Simulation summary

rhombohedral antimony(III) selenide
functional: HSE06 + spin-orbit coupling
Seebeck coefficient Sa of the undoped material at 900 K: -38 uV/K